Calculated properties

With r²SCAN+rVV10, we obtain for the reaction Al* + CH3OH(g) → Al(OCH3)* + H* (on O) at a top Al atom (originally bonded to 3 O) on pristine amorphous Al2O3 surface (surface unit cell of 1.11 nm²) (remark: not checked against measurements; one patch of a glass that a learned potential made) a reaction energy of the ligand uptake step of -2.54 eV.